First-principles data

compound; symmetry; case; functional; remark; density of states within about 0.2 eV of the Fermi level [states/eV per atom]
AuSn; -; (10-10)-oriented slab, about 8 Å thick, with palladium in place of the outermost tin; GGA-PBE; -; 0.411
FeNiB2; P21/m; (010) surface, 4.5 Å film; GGA-PBEsol; doubtful; 0.662
PdNiSi2; Pmn2_1; (100) facet, 6.8 Å slab; GGA-PBE; -; 0.400
HfTe2; P-3m1; 2D sheet, 5L; r²SCAN; -; 0.219